trigonal BaInP [#156] was studied in N12, where its calculated min. direct gap equals 0.714 eV.
In the lab, PtS (tetragonal, B17, P42/mmc) shows a band gap of 0.64 eV (polycrystal, thermal gap, p-type). PtS [P42/mmc] (-1.5% uniaxial strain along [100]) was studied in PBEsol, where its calculated min. direct gap equals 0.446 eV.